Computed values

When Ga2TeSe [P-6m2] (ordered, space group P-6m2, 5% unlike pairs) is calculated with SCAN (remark: doubtful: it includes the strain energy of another functional's geometry), the energy relative to the P-6m2 order with 30% unlike pairs is 0.332 meV/atom.